Calculated properties

We ran r2SCAN+rVV10 on wurtzite GaAs (space group P63mc) and found that its bulk modulus is 75 GPa. In the lab, GaAs (F-43m) shows a bulk modulus of 75.4 GPa (single crystal, 298 K, from single-crystal elastic constants).
When NdCu2Al (space group P63/mmc) is calculated with DFT-r2SCAN, the bulk modulus is 80 GPa.